polar orthorhombic (Pca21) HfO2 with Gd on 6.25% of the cation sites and F on 3.12% of the anion sites, stress-free, one quasi-random Hf30Gd2O62F2 cell, single domain, axis 1 the long one and 3 along the polarization as counted from fluorite; PBEsol (remark: not checked against measurements); piezoelectric charge coefficient (d33): -2.0 pm/V; piezoelectric charge coefficient (d31): -2.8 pm/V; piezoelectric charge coefficient (d32): -1.7 pm/V; piezoelectric charge coefficient (d15): -2.6 pm/V; piezoelectric charge coefficient (d24): 8.1 pm/V; clamped-film piezoelectric coefficient d33,f along c: -3.41 pm/V
polar orthorhombic (Pca21) Hf0.5Zr0.5O2 with La on 6.25% of the cation sites and P on 6.25% of the cation sites, stress-free, one quasi-random Hf14Zr14La2P2O64 cell, single domain, axis 1 the long one and 3 along the polarization as counted from fluorite; HSE06 (remark: not checked against measurements; the polar phase is strongly distorted; a more distorted form of the stress-free polar phase is lower; uncertain, as one strain is very soft; functionals disagree widely); piezoelectric charge coefficient (d33): 38.3 pm/V
praseodymium-doped HfO2 in the polar Pca2_1 phase, Pr on 6.25% of cation sites with compensating V_O on 1.56% of O sites, stress-free, one quasi-random Hf30Pr2O63 cell, single domain, axis 1 the long one and 3 along the polarization as counted from fluorite; r²SCAN+rVV10 (remark: not checked against measurements); piezoelectric charge coefficient (d33): -2.5 pm/V; piezoelectric charge coefficient (d31): -2.6 pm/V; piezoelectric charge coefficient (d32): -2.2 pm/V; piezoelectric charge coefficient (d15): -3.1 pm/V; piezoelectric charge coefficient (d24): 6.5 pm/V; clamped-film piezoelectric coefficient d33,f along c: -4.03 pm/V
Mg and Si co-doped wurtzite GaN (16.7% and 16.7% of cation sites, respectively), stress-free, one quasi-random Ga32Mg8Si8N48 cell, single domain; HSE06 (remark: the same calculation in r2SCAN+rVV10 missed its lab check); piezoelectric charge coefficient (d33): 3.3 pm/V; piezoelectric charge coefficient (d31): -1.6 pm/V; piezoelectric charge coefficient (d15): -3.0 pm/V; clamped-film piezoelectric coefficient d33,f along c: 2.47 pm/V
wurtzite ZnO with Cd on 50% of the cation sites, stress-free, one quasi-random Zn24Cd24O48 cell, single domain; r2SCAN (remark: the same calculation in r2SCAN+rVV10 missed its lab check; the gap is narrow, which makes responses unsure); piezoelectric charge coefficient (d33): 26.9 pm/V; piezoelectric charge coefficient (d31): -12.1 pm/V; piezoelectric charge coefficient (d15): -19.8 pm/V; clamped-film piezoelectric coefficient d33,f along c: 10.30 pm/V
boron-doped wurtzite Ga0.75Sc0.25N (8.33% of cation sites), stress-free, one quasi-random Ga32Sc12B4N48 cell, single domain; LDA (remark: the same calculation in r2SCAN+rVV10 missed its lab check); piezoelectric charge coefficient (d33): 9.6 pm/V; piezoelectric charge coefficient (d31): -3.8 pm/V; piezoelectric charge coefficient (d15): -3.4 pm/V; clamped-film piezoelectric coefficient d33,f along c: 6.29 pm/V
Ce-doped HfO2 in the polar Pca2₁ phase, 12.5% of cation sites, with the dopants aggregated on neighbouring sites, stress-free, Hf28Ce4O64 cell, single domain, axis 1 the long one and 3 along the polarization as counted from fluorite; LDA (remark: not checked against measurements); piezoelectric charge coefficient (d33): -3.1 pm/V; piezoelectric charge coefficient (d31): -0.9 pm/V; piezoelectric charge coefficient (d32): -1.7 pm/V; piezoelectric charge coefficient (d15): -0.7 pm/V; piezoelectric charge coefficient (d24): 7.9 pm/V; clamped-film piezoelectric coefficient d33,f along c: -4.09 pm/V
Hf0.5Zr0.5O2 in the polar orthorhombic Pca2_1 structure with Y replacing 12.5% and Ti replacing 6.25% of the cations, charge-balanced by vacancies on 3.12% of the O sites, stress-free, one quasi-random Hf13Zr13Y4Ti2O62 cell, single domain, axis 1 the long one and 3 along the polarization as counted from fluorite; HSE06 (remark: not checked against measurements; the polar phase is strongly distorted); piezoelectric charge coefficient (d33): -0.7 pm/V; piezoelectric charge coefficient (d31): -1.8 pm/V; piezoelectric charge coefficient (d32): -0.6 pm/V; piezoelectric charge coefficient (d15): 0.1 pm/V; piezoelectric charge coefficient (d24): 9.6 pm/V; clamped-film piezoelectric coefficient d33,f along c: -1.33 pm/V
polar Pca2₁ phase of ZrO2 with 12.5 cat.% Y and 6.25 cat.% W, stress-free, one quasi-random Zr26Y4W2O64 cell, single domain, axis 1 the long one and 3 along the polarization as counted from fluorite; LDA (remark: not checked against measurements); piezoelectric charge coefficient (d33): -4.1 pm/V; piezoelectric charge coefficient (d31): -1.8 pm/V; piezoelectric charge coefficient (d32): -2.9 pm/V; piezoelectric charge coefficient (d15): -2.4 pm/V; piezoelectric charge coefficient (d24): 9.6 pm/V; clamped-film piezoelectric coefficient d33,f along c: -5.66 pm/V
Mg and Sn co-doped wurtzite AlN (16.7% and 16.7% of cation sites, respectively), stress-free, one quasi-random Al32Mg8Sn8N48 cell, single domain; r2SCAN (remark: the same calculation in r2SCAN+rVV10 missed its lab check); piezoelectric charge coefficient (d33): 6.6 pm/V; piezoelectric charge coefficient (d31): -2.8 pm/V; piezoelectric charge coefficient (d15): -3.6 pm/V; clamped-film piezoelectric coefficient d33,f along c: 4.85 pm/V
polar Pca2₁ phase of ZrO2 with 6.25 cat.% La and 3.12 cat.% W, stress-free, one quasi-random Zr29La2WO64 cell, single domain, axis 1 the long one and 3 along the polarization as counted from fluorite; PBEsol (remark: not checked against measurements); piezoelectric charge coefficient (d33): -3.2 pm/V; piezoelectric charge coefficient (d31): -4.1 pm/V; piezoelectric charge coefficient (d32): -2.5 pm/V; piezoelectric charge coefficient (d15): -3.7 pm/V; piezoelectric charge coefficient (d24): 10.0 pm/V; clamped-film piezoelectric coefficient d33,f along c: -5.31 pm/V
wurtzite-type AlN substituted with calcium on 6.25% of the cation sites and compensating nitrogen vacancies on 2.08% of the nitrogen sites, stress-free, one quasi-random Al45Ca3N47 cell, single domain; PBEsol (remark: the same calculation in r2SCAN+rVV10 missed its lab check); piezoelectric charge coefficient (d33): 11.2 pm/V; piezoelectric charge coefficient (d31): -3.0 pm/V; piezoelectric charge coefficient (d15): -3.8 pm/V; clamped-film piezoelectric coefficient d33,f along c: 9.19 pm/V
indium-doped wurtzite Al0.75Sc0.25N (8.33% of cation sites), stress-free, one quasi-random Al32Sc12In4N48 cell, single domain; r²SCAN+rVV10 (remark: this method missed its lab check); piezoelectric charge coefficient (d33): 13.5 pm/V; piezoelectric charge coefficient (d31): -5.2 pm/V; piezoelectric charge coefficient (d15): -3.1 pm/V; clamped-film piezoelectric coefficient d33,f along c: 8.26 pm/V
Zn and Nb co-doped wurtzite GaN (16.7% and 8.33% of cation sites, respectively), stress-free, one quasi-random Ga36Zn8Nb4N48 cell, single domain; r2SCAN (remark: the same calculation in r2SCAN+rVV10 missed its lab check); piezoelectric charge coefficient (d33): 3.4 pm/V; piezoelectric charge coefficient (d31): -1.5 pm/V; piezoelectric charge coefficient (d15): -2.6 pm/V; clamped-film piezoelectric coefficient d33,f along c: 2.50 pm/V
wurtzite AlN with Dy on 8.33% of the cation sites, stress-free, one quasi-random Al44Dy4N48 cell, single domain; PBEsol (remark: the same calculation in r2SCAN+rVV10 missed its lab check); piezoelectric charge coefficient (d33): 8.4 pm/V; piezoelectric charge coefficient (d31): -3.5 pm/V; piezoelectric charge coefficient (d15): -3.6 pm/V; clamped-film piezoelectric coefficient d33,f along c: 5.74 pm/V
thulium-doped Hf0.5Zr0.5O2 in the polar Pca2_1 phase, Tm on 18.8% of cation sites with compensating V_O on 4.69% of O sites, stress-free, one quasi-random Hf13Zr13Tm6O61 cell, single domain, axis 1 the long one and 3 along the polarization as counted from fluorite; r²SCAN+rVV10 (remark: not checked against measurements; the polar phase is strongly distorted); piezoelectric charge coefficient (d33): -1.1 pm/V; piezoelectric charge coefficient (d31): 1.7 pm/V; piezoelectric charge coefficient (d32): -2.0 pm/V; piezoelectric charge coefficient (d15): 3.6 pm/V; piezoelectric charge coefficient (d24): 10.8 pm/V; clamped-film piezoelectric coefficient d33,f along c: -1.32 pm/V
thulium-doped ZrO2 in the polar Pca2_1 phase, Tm on 12.5% of cation sites with compensating V_O on 3.12% of O sites, stress-free, one quasi-random Zr28Tm4O62 cell, single domain, axis 1 the long one and 3 along the polarization as counted from fluorite; HSE06 (remark: not checked against measurements; the polar phase is strongly distorted; functionals disagree widely); piezoelectric charge coefficient (d33): 1.1 pm/V; clamped-film piezoelectric coefficient d33,f along c: 0.66 pm/V
Zn and Ti co-doped wurtzite AlN (4.17% and 4.17% of cation sites, respectively), stress-free, one quasi-random Al44Zn2Ti2N48 cell, single domain; HSE06 (remark: the same calculation in r2SCAN+rVV10 missed its lab check); piezoelectric charge coefficient (d33): 5.8 pm/V; piezoelectric charge coefficient (d31): -2.3 pm/V; piezoelectric charge coefficient (d15): -2.5 pm/V; clamped-film piezoelectric coefficient d33,f along c: 4.36 pm/V
polar orthorhombic (Pca21) Hf0.5Zr0.5O2 with Al on 6.25% of the cation sites, Si on 3.12% of the cation sites and compensating vacancies on 1.56% of the O sites, stress-free, one quasi-random Zr15Hf14Al2SiO63 cell, single domain, axis 1 the long one and 3 along the polarization as counted from fluorite; HSE06 (remark: not checked against measurements; the polar phase is strongly distorted; uncertain, as one strain is very soft); piezoelectric charge coefficient (d33): -2.5 pm/V; piezoelectric charge coefficient (d31): -6.8 pm/V; piezoelectric charge coefficient (d32): -1.0 pm/V; piezoelectric charge coefficient (d15): -17.5 pm/V; piezoelectric charge coefficient (d24): 8.8 pm/V
lutetium-doped ZrO2 in the polar Pca2_1 phase, Lu on 12.5% of cation sites with compensating V_O on 3.12% of O sites, stress-free, one quasi-random Zr28Lu4O62 cell, single domain, axis 1 the long one and 3 along the polarization as counted from fluorite; r²SCAN+rVV10 (remark: not checked against measurements; uncertain, as one strain is very soft; functionals disagree widely); piezoelectric charge coefficient (d33): -0.1 pm/V
antimony-doped wurtzite AlN (4.17% of cation sites), stress-free, one quasi-random Al46Sb2N48 cell, single domain; LDA (remark: the same calculation in r2SCAN+rVV10 missed its lab check); piezoelectric charge coefficient (d33): 4.6 pm/V; piezoelectric charge coefficient (d31): -2.0 pm/V; piezoelectric charge coefficient (d15): -2.4 pm/V; clamped-film piezoelectric coefficient d33,f along c: 3.38 pm/V
wurtzite AlN with La on 4.17% of the cation sites, stress-free, one quasi-random Al46La2N48 cell, single domain; r2SCAN (remark: the same calculation in r2SCAN+rVV10 missed its lab check); piezoelectric charge coefficient (d33): 5.5 pm/V; piezoelectric charge coefficient (d31): -2.3 pm/V; piezoelectric charge coefficient (d15): -3.7 pm/V; clamped-film piezoelectric coefficient d33,f along c: 4.19 pm/V
Pca2₁ HfO2 with 37.5% Ce on the cation sites, stress-free, one quasi-random Hf20Ce12O64 cell, single domain, axis 1 the long one and 3 along the polarization as counted from fluorite; r2SCAN (remark: not checked against measurements; the polar phase is strongly distorted; functionals disagree widely); piezoelectric charge coefficient (d33): -0.6 pm/V; clamped-film piezoelectric coefficient d33,f along c: -0.25 pm/V
scandium-doped wurtzite AlN (33.3% of cation sites), stress-free, one quasi-random Al32Sc16N48 cell, single domain; LDA; piezoelectric charge coefficient (d33): 33.0 pm/V; piezoelectric charge coefficient (d31): -11.7 pm/V; piezoelectric charge coefficient (d15): -2.5 pm/V; clamped-film piezoelectric coefficient d33,f along c: 15.29 pm/V